WGeSi (Cm, No. 8); PET-OMat-S (machine-learned potential); lowest zone-center optical phonon frequency (negative if imaginary): 133.6 cm^-1
ZrPtSe4, sheet; GGA-PBE; E_vac − E_VBM: 5.5 eV
Ta₂PdS₆ (C2/m, No. 12), 2D form, 1 monolayer; PBE+D3(BJ); ΔH_f: -0.8 eV/atom
(112̄0) TiAl₄ surface (R3̄m, No. 166), t_film = 8.8 Å; PET-OMAD-S (machine-learned potential); surface energy per unit area: 1.4 J/m²
ordered Sn₀.₅Si₀.₅O₂ (Pc, No. 7); GGA-PBEsol; shortest interatomic contact: 1.633 Å
(110) WGe₂ surface (I4/mmm, No. 139), t_film = 11.7 Å; RPBE; workfunction: 4.0 eV
(111) Au surface, t_film = 9.4 Å; PBE+SOC; DOS within ~0.2 eV of E_F: 0.311 states/eV per atom
Sr₂HfTiO₆ (I4/m, No. 87), neutral Sr vacancy (V_Sr), 40-atom supercell, referenced to the pure elements; r²SCAN (remark: doubtful); ΔE_f: 9.6 eV
ZrBrCl (P4/nmm, No. 129); PET-MAD-S 1.6 (machine-learned potential); V/N: 23 Å³/atom
ordered Cd₀.₅Mg₀.₅Cl₂ (C2/m, No. 12), 2D form, 5L; PBE+D3(BJ); calculated minimum direct band gap: 3.979 eV
AlB₃N₄, 2D form; PBE+D3; E_vac − E_VBM: 5.7 eV
MnNbAs2 (P-3m1); GGA-PBEsol; net spin moment: 0.7 μB per atom
LiSb (P4/mmm, No. 123), Au at the Li position (Au_Li), 1/16 substitution; r²SCAN; unit-cell parameter a: 3.181 Å; c lattice constant: 4.257 Å; mean dopant-site bond length (CN = 12): 3.091 Å; volumetric strain based on volume per atom: 0.421 %
(111) vacancy-ordered double perovskite Rb₂WCl₆ surface (Fm3̄m, No. 225), t_film = 11.4 Å; GGA-PBEsol; mean nearest-neighbour distance: 2.596 Å; film thickness (nucleus to nucleus): 8.434 Å; shortest interatomic contact: 2.360 Å
W₂MoS₃Se₃ (Cm, No. 8), 2D form, 2L; PBE+D3(BJ); mean nearest-neighbour distance: 2.445 Å; out-of-plane distance between the outermost atoms: 9.795 Å; mean layer spacing: 6.307 Å
(112̄0) TaWN₂ surface (P3m1, No. 156), t_film = 9.1 Å; GGA-PBE (remark: doubtful: it includes the strain energy of another functional's geometry); surface energy per unit area: 1.1 J/m²
ordered Ge₀.₇₅Sn₀.₂₅ (P4̄m2, No. 115); GGA-PBEsol; DOS within ~0.4 eV of E_F: 0.082 states/eV per atom
Sn₂Ge₅C (Pm, No. 6); AM05; V/N: 23 Å³/atom
2H-MoS₂ (P6₃/mmc, No. 194), P at the S position (P_S), +0.75% biaxial strain in the (0001) plane, 1/16 doping; SevenNet-l3i5+D3(BJ) (machine-learned potential); energy of substitution: 1.1 eV
TaNb₃PN₃ (Pm, No. 6), neutral interstitial H (Hᵢ), supercell size: 32 atoms; GGA-PBEsol (remark: doubtful: the average over energy may be far from the value at the Fermi level itself, and can even change the other way); DOS within ~0.4 eV of E_F: 0.142 states/eV per atom
SrPtGe3 (I4mm), (100) surface, 4.5 Å film; GGA-PBEsol; workfunction: 4.0 eV
(0001) Cu₃Sn surface (P6₃/mmc, No. 194), t_film = 6.4 Å; GGA-PBE (remark: doubtful: it includes the strain energy of another functional's geometry); surface energy per unit area: 1.0 J/m²
Ti3HfCN3 (R3m); r²SCAN; DOS within ~0.4 eV of E_F: 0.345 states/eV per atom
Hf₄C₃N (R3̄m, No. 166), B at the C position (B_C) (site 2 of 2), 1/12 substitution; GGA-PBE; DOS within ~0.4 eV of E_F: 0.146 states/eV per atom